Task: estimate the B3LYP-D4/C-PCM with no outer waters result for aqueous-phase [AlBr(H2O)5]2+ (octahedral, S = 0).
Answer: r(Al–Br) 2.435 Å, shortest Al–O_w bond distance 1.913 Å and Al–H2O bond length (max) 1.929 Å